Computed values

1. Al(N(CH3)2)3 adsorbed on Al-terminated RuAl(100) precovered with 11.2 F per nm², 1.61 nm² cell: rev-vdW-DF2 (remark: the layer rearranges into a higher form than its reference, and a lower one may exist; the search may have missed a lower arrangement of the layer) shortest Al-Al bond length at the adsorbate/surface interface 3.17 Å, shortest interfacial N–Al bond, adsorbate N to surface Al 2.01 Å, maximum Al-N bond length within the adsorbate 2.00 Å, maximum C-N bond length within the adsorbate 1.50 Å
2. Al(N(CH3)2)2(iPr-amd) adsorbed on Al-terminated Ni2Al3(10-11), iPr-amd: N,N'-diisopropylacetamidinate: rev-vdW-DF2 shortest Al-Al bond length at the adsorbate/surface interface 2.92 Å, shortest interfacial N–Al bond, adsorbate N to surface Al 1.98 Å, Al-C bond length of the adsorbed species 2.41 Å, r_max(C–C), adsorbate-internal bonds 1.54 Å, maximum Al-N bond length within the adsorbate 2.10 Å, maximum C-N bond length within the adsorbate 1.47 Å